Simulation summary

r2SCAN gives O6PbSr2W (P21/c) a high-frequency dielectric constant ε∞ (r2SCAN) of 5.29.
r2SCAN gives GaGe2Te (R3m) a high-frequency dielectric constant ε∞ (r2SCAN) of 11.10.
r2SCAN predicts that Ta2O5 (I41/amd) has a high-frequency dielectric constant ε∞ (r2SCAN) of 4.87. Experiment gives Ta2O5 (phase not stated) an electronic permittivity of 4.84 (refractive index squared).
r2SCAN gives BiC2LiO6 (P21/m) a high-frequency dielectric constant ε∞ (r2SCAN) of 3.61.
r2SCAN gives AgGaTe3Zn (C2221) a high-frequency dielectric constant ε∞ (r2SCAN) of 9.26.
r2SCAN predicts that AlN5SiTh2 (Ima2) has a high-frequency dielectric constant ε∞ (r2SCAN) of 7.23.
r2SCAN predicts that C4CaN4Se4Zn (P1) has a high-frequency dielectric constant ε∞ (r2SCAN) of 3.03.
r2SCAN predicts that tetragonal BiLaOS2 has a high-frequency dielectric constant ε∞ (r2SCAN) of 11.68.